- gaseous Pd(OH)(Me-amd), name: (N,N'-dimethylacetamidinato)(hydroxo)palladium: binary-encounter-Bethe (BEB) theory on Hartree-Fock orbitals with an ωB97M-V threshold (remark: not checked against measurements) 8 eV total electron ionisation (EI) cross-section 0.00150 Å², 10 eV total electron ionisation (EI) cross-section 0.340 Å², 12 eV total electron ionisation (EI) cross-section 0.935 Å², 15 eV total electron ionisation (EI) cross-section 2.46 Å², 20 eV total electron ionisation (EI) cross-section 6.37 Å², 30 eV total electron ionisation (EI) cross-section 12.7 Å²
- gaseous IrCp(vtms), name: (cyclopentadienyl)(vinyltrimethylsilane)iridium: binary-encounter-Bethe (BEB) theory on G0W0 levels//ωB97X-D3(BJ) (remark: not checked against measurements) 8 eV total electron ionisation (EI) cross-section 0.538 Å², 10 eV total electron ionisation (EI) cross-section 2.17 Å², 12 eV total electron ionisation (EI) cross-section 4.71 Å², 15 eV total electron ionisation (EI) cross-section 9.49 Å², 20 eV total electron ionisation (EI) cross-section 18.4 Å², 30 eV total electron ionisation (EI) cross-section 30.5 Å²